Computed values

Σ5 (001) twist grain boundary in fluorite CoSi2 / LAK + Landauer transport (remark: the same calculation in r2SCAN missed its lab check on pure metals' clean boundaries; a lower structure may exist) / specific resistance 2.04 fΩ m² / mean electron reflection probability 61.4 % / Landauer conductance per area 0.3016 ×10¹⁵ S/m²
the fcc Cu(111) / 4 atomic planes of fcc Rh(111) / fcc Cu(111) junction, listed from the bottom up, strained by up to 3.9%, close-packed rows parallel, the two leads aligned / PBEsol + Landauer transport (remark: the same calculation in r2SCAN missed its lab check on sharp joins of pure metals; an idealized interface) / specific resistance 0.264 fΩ m² / mean electron reflection probability 22.6 % / Landauer conductance per area 0.8570 ×10¹⁵ S/m²
the fcc Ir(111) / 27.8 O atoms per nm² / fcc Ir(111) junction, listed from the bottom up, close-packed rows parallel, the two leads twinned / PBEsol + Landauer transport (remark: the same calculation in r2SCAN missed its lab check on sharp joins of pure metals; an idealized interface) / specific resistance 0.942 fΩ m² / mean electron reflection probability 64.1 % / Landauer conductance per area 0.6803 ×10¹⁵ S/m²
Σ17 (530)[001] symmetric tilt grain boundary in bcc Ta / r2SCAN + Landauer transport (remark: this method missed its lab check) / specific resistance 0.648 fΩ m² / mean electron reflection probability 52.9 % / Landauer conductance per area 0.8167 ×10¹⁵ S/m²
asymmetrical tilt boundary (-6 6 5)/(1 -1 -3) in face-centered cubic copper, tilt axis [110], misorientation 34.3° / PBEsol + Landauer transport (remark: the same calculation in r2SCAN missed its lab check; may depend on the cell's size; may not be converged) / specific resistance 0.178 fΩ m² / mean electron reflection probability (incident from the (-6 6 5) grain) 15.7 % / mean electron reflection probability (incident from the (1 -1 -3) grain) 17.7 % / Landauer conductance per area 0.9361 ×10¹⁵ S/m²
Σ3 (11 11 -1)/(115)[1-10] asymmetric tilt grain boundary in fcc Al / r2SCAN + Landauer transport (remark: this method missed its lab check) / specific resistance 0.245 fΩ m² / mean electron reflection probability (incident from the (11 11 -1) grain) 23.6 % / mean electron reflection probability (incident from the (115) grain) 27.7 % / Landauer conductance per area 1.049 ×10¹⁵ S/m²
(111) twin in C54-type TiSi2, with a the shortest axis and c the longest / PBEsol + Landauer transport (remark: the same calculation in r2SCAN missed its lab check on pure metals' clean boundaries) / specific resistance 1.63 fΩ m² / mean electron reflection probability 51.1 % / Landauer conductance per area 0.3125 ×10¹⁵ S/m²
Si-terminated fluorite CoSi2(111) / C11b MoSi2(110) junction, listed from the bottom up, matched at 4:3 surface cells, strained by up to 2.2%, close-packed rows parallel / r2SCAN + Landauer transport (remark: this method missed its lab check on sharp joins of pure metals; an idealized interface; sensitive to the cell, as the crystal has few channels; a lower structure may exist) / specific resistance 9.68 fΩ m² / mean electron reflection probability (incident from the lower CoSi2) 91.6 % / mean electron reflection probability (incident from the upper MoSi2) 40.0 % / Landauer conductance per area 0.06800 ×10¹⁵ S/m²
hcp Ru asymmetric GB, 80°, (-8 5 3 1)/(1 3 -4 -11) / PBEsol + Landauer transport (remark: the same calculation in r2SCAN missed its lab check) / specific resistance 0.633 fΩ m² / mean electron reflection probability (incident from the (-8 5 3 1) grain) 46.0 % / mean electron reflection probability (incident from the (1 3 -4 -11) grain) 54.8 % / Landauer conductance per area 0.7961 ×10¹⁵ S/m²
MoP (11-23) twin boundary (WC type) / LAK + Landauer transport (remark: the same calculation in r2SCAN missed its lab check on pure metals' clean boundaries) / specific resistance 1.72 fΩ m² / mean electron reflection probability 54.7 % / Landauer conductance per area 0.3188 ×10¹⁵ S/m²
asymmetric 48.6° grain boundary (2 -5 0)/(-14 -1 8) (Σ87) in L12 Al3Sc / PBEsol + Landauer transport (remark: the same calculation in r2SCAN missed its lab check on pure metals' clean boundaries) / specific resistance 1.85 fΩ m² / mean electron reflection probability (incident from the (2 -5 0) grain) 51.9 % / mean electron reflection probability (incident from the (-14 -1 8) grain) 51.7 % / Landauer conductance per area 0.2795 ×10¹⁵ S/m²
(20-21)[1-210] symmetrical tilt boundary in hexagonal close-packed titanium / PBEsol + Landauer transport (remark: the same calculation in r2SCAN missed its lab check; the boundary changed form in its last relaxation; its magnetic state is unsure) / specific resistance 1.82 fΩ m² / mean electron reflection probability 53.3 % / Landauer conductance per area 0.2936 ×10¹⁵ S/m²
fcc Cu(111) / Al3-terminated C15 Al2La(111) junction, listed from the bottom up, matched at 16:3 surface cells, strained by up to 0.8%, each crystal's close-packed rows turned from the last one's by 30° / r2SCAN + Landauer transport (remark: this method missed its lab check on sharp joins of pure metals; an idealized interface; a lower structure may exist) / specific resistance 1.91 fΩ m² / mean electron reflection probability (incident from the lower Cu) 74.3 % / mean electron reflection probability (incident from the upper Al2La) 34.7 % / Landauer conductance per area 0.2859 ×10¹⁵ S/m²
CsCl-type RuAl(110) / about 10 Å of melt-quenched Ti3SiN4 / CsCl-type RuAl(110) junction, the lowest in energy of 3 small samples, listed from the bottom up, close-packed rows parallel / LAK + Landauer transport (remark: the same calculation in r2SCAN missed its lab check on sharp joins of pure metals; a learned potential made the glass) / specific resistance 8.95 fΩ m² / mean electron reflection probability 92.4 % / Landauer conductance per area 0.1032 ×10¹⁵ S/m²
junction formed by inserting 4 atomic layers of hexagonal close-packed titanium (0001) between two (110) faces of body-centered cubic molybdenum, listed from the bottom up, matched at 15:14:15 surface cells, strained by up to 0.9%, close-packed rows parallel / LAK + Landauer transport (remark: the same calculation in r2SCAN missed its lab check on sharp joins of pure metals; an idealized interface) / specific resistance 2.96 fΩ m² / mean electron reflection probability 76.5 % / Landauer conductance per area 0.2584 ×10¹⁵ S/m²
Ru(0001)/PdSi(010) contact with hcp Ru below and MnP-type PdSi above, listed from the bottom up, matched at 16:3 surface cells, strained by up to 1.6%, each crystal's close-packed rows turned from the last one's by 9° / r2SCAN + Landauer transport (remark: this method missed its lab check on sharp joins of pure metals; an idealized interface; may not be converged; a lower structure may exist) / specific resistance 1.85 fΩ m² / mean electron reflection probability (incident from the lower Ru) 81.1 % / mean electron reflection probability (incident from the upper PdSi) 35.6 % / Landauer conductance per area 0.3157 ×10¹⁵ S/m²
bcc Mo(110) / Pnma Ru2Si(010) junction, listed from the bottom up, matched at 11:2 surface cells, strained by up to 0.4%, each crystal's close-packed rows turned from the last one's by 6° / r2SCAN + Landauer transport (remark: this method missed its lab check on sharp joins of pure metals; an idealized interface; may not be converged; it has moments that may be an artifact) / specific resistance 1.46 fΩ m² / mean electron reflection probability (incident from the lower Mo) 66.0 % / mean electron reflection probability (incident from the upper Ru2Si) 48.0 % / Landauer conductance per area 0.3914 ×10¹⁵ S/m²
bcc Mo(110) / 4 atomic planes of Mo2N (fcc metal with ordered N in half of its octahedral holes)(001) / bcc Mo(110) junction, listed from the bottom up, matched at 8:3:8 surface cells, strained by up to 3.2%, each crystal's close-packed rows turned from the last one's by 8° then 8° / r2SCAN + Landauer transport (remark: this method missed its lab check on sharp joins of pure metals; an idealized interface; a layer is distorted or partly rebuilt; a lower structure may exist) / specific resistance 2.38 fΩ m² / mean electron reflection probability 73.4 % / Landauer conductance per area 0.3089 ×10¹⁵ S/m²
asymmetric 51.7° grain boundary (6 -8 5)/(2 0 -1) (Σ25) in bcc Mo / r2SCAN + Landauer transport (remark: this method missed its lab check) / specific resistance 0.955 fΩ m² / mean electron reflection probability (incident from the (6 -8 5) grain) 53.3 % / mean electron reflection probability (incident from the (2 0 -1) grain) 53.5 % / Landauer conductance per area 0.5590 ×10¹⁵ S/m²
Σ9 (111)/(-1-15)[1-10] asymmetric tilt grain boundary in bcc Nb / PBEsol + Landauer transport (remark: the same calculation in r2SCAN missed its lab check) / specific resistance 0.772 fΩ m² / mean electron reflection probability (incident from the (111) grain) 59.1 % / mean electron reflection probability (incident from the (-1-15) grain) 60.2 % / Landauer conductance per area 0.7734 ×10¹⁵ S/m²
the bcc Ta(110) / L12 Al3Sc(111) junction, listed from the bottom up, matched at 23:6 surface cells, strained by up to 1.9%, each crystal's close-packed rows turned from the last one's by 9° / LAK + Landauer transport (remark: the same calculation in r2SCAN missed its lab check on sharp joins of pure metals; an idealized interface) / specific resistance 1.49 fΩ m² / mean electron reflection probability (incident from the lower Ta) 77.1 % / mean electron reflection probability (incident from the upper Al3Sc) 32.4 % / Landauer conductance per area 0.3671 ×10¹⁵ S/m²
fcc Ir(111) / ~20 Å melt-quenched TaN / fcc Ir(111) junction, the lowest in energy of 3 small samples, listed from the bottom up, close-packed rows parallel, the two leads aligned / PBEsol + Landauer transport (remark: the same calculation in r2SCAN missed its lab check on sharp joins of pure metals; a learned potential made the glass) / specific resistance 8.29 fΩ m² / mean electron reflection probability 94.1 % / Landauer conductance per area 0.1135 ×10¹⁵ S/m²
the Σ35 (513)[11-2] symmetric tilt grain boundary in rock-salt TiC / r2SCAN + Landauer transport (remark: this method missed its lab check on pure metals' clean boundaries) / specific resistance 9.56 fΩ m² / mean electron reflection probability 75.5 % / Landauer conductance per area 0.07901 ×10¹⁵ S/m²
Σ21 (4-21)[11-2] symmetric tilt grain boundary in CsCl-type RhAl / PBEsol + Landauer transport (remark: the same calculation in r2SCAN missed its lab check on pure metals' clean boundaries) / specific resistance 3.73 fΩ m² / mean electron reflection probability 62.3 % / Landauer conductance per area 0.1670 ×10¹⁵ S/m²
the fcc Rh(001) / 6.9 Cl atoms per nm² / fcc Rh(001) junction, listed from the bottom up, close-packed rows parallel / LAK + Landauer transport (remark: the same calculation in r2SCAN missed its lab check on sharp joins of pure metals; an idealized interface) / specific resistance 0.522 fΩ m² / mean electron reflection probability 55.7 % / Landauer conductance per area 1.066 ×10¹⁵ S/m²
Σ7 (321)[-111] symmetric tilt grain boundary in bcc W / LAK + Landauer transport (remark: the same calculation in r2SCAN missed its lab check) / specific resistance 1.36 fΩ m² / mean electron reflection probability 49.7 % / Landauer conductance per area 0.3647 ×10¹⁵ S/m²
Σ75 (7-51)[11-2] symmetric tilt grain boundary in fcc Ag / LAK + Landauer transport (remark: the same calculation in r2SCAN missed its lab check; a lower structure may exist) / specific resistance 0.0609 fΩ m² / mean electron reflection probability 5.20 % / Landauer conductance per area 0.8529 ×10¹⁵ S/m²
two CsCl-type NiAl(110) electrodes joined by 6.9 S atoms per nm², listed from the bottom up, close-packed rows parallel / PBEsol + Landauer transport (remark: the same calculation in r2SCAN missed its lab check on sharp joins of pure metals; an idealized interface) / specific resistance 1.10 fΩ m² / mean electron reflection probability 53.1 % / Landauer conductance per area 0.4833 ×10¹⁵ S/m²
D023 Al3Zr(114) / 2.6 O atoms per nm² / D023 Al3Zr(114) junction, listed from the bottom up, close-packed rows parallel, the two leads aligned / LAK + Landauer transport (remark: the same calculation in r2SCAN missed its lab check on sharp joins of pure metals; an idealized interface) / specific resistance 1.37 fΩ m² / mean electron reflection probability 34.3 % / Landauer conductance per area 0.2499 ×10¹⁵ S/m²
the (20-25) twin boundary in WC-type WC / PBEsol + Landauer transport (remark: the same calculation in r2SCAN missed its lab check on pure metals' clean boundaries; a lower structure may exist) / specific resistance 15.3 fΩ m² / mean electron reflection probability 80.9 % / Landauer conductance per area 0.05300 ×10¹⁵ S/m²
(332)[1-10] symmetric tilt grain boundary in θ-CuAl2 / r2SCAN + Landauer transport (remark: this method missed its lab check on pure metals' clean boundaries; may include another fault beside the boundary; may not be converged) / specific resistance 0.464 fΩ m² / mean electron reflection probability 30.7 % / Landauer conductance per area 0.6618 ×10¹⁵ S/m²
Cu(111)/Ru(10-10) interface (fcc/hcp), listed from the bottom up, matched at 10:5 surface cells, strained by up to 1.8%, each crystal's close-packed rows turned from the last one's by 19° / LAK + Landauer transport (remark: the same calculation in r2SCAN missed its lab check; an idealized interface) / specific resistance 1.03 fΩ m² / mean electron reflection probability (incident from the lower Cu) 50.7 % / mean electron reflection probability (incident from the upper Ru) 61.9 % / Landauer conductance per area 0.5481 ×10¹⁵ S/m²